Computed values

Ir at a substitutional site in c-Si (charge 0, spin 1/2, about C3v symmetry, nucleus: Si with 4 Si at 2.36 Å, 7.79 Å from the atom with the most spin, mean of 3 alike) was studied in DD-PBE0 on HSE06 geometries (remark: rough, as it's sensitive to the k-mesh; the isotropic part lacks core polarization), where its ²⁹Si isotropic hf coupling (A_xx + A_yy + A_zz)/3 equals -2.69 MHz and its ²⁹Si dipolar hyperfine coupling T (A∥ = a_iso + 2T) equals -1.02 MHz.